Within PBEsol, a foreign Sn atom on the (100) crystal face of Cu (copper) in Fm3̄m (unreconstructed vicinal (9 1̄ 1) surface, steps along [011], terrace width 11.4 Å, one Sn per 7.6 Å of step length, Sn adatom at a terrace site) is found to have a perpendicular distance d⊥ above the bulk-terminated terrace of 1.85 Å and a d_min(Sn-Cu) of 2.59 Å.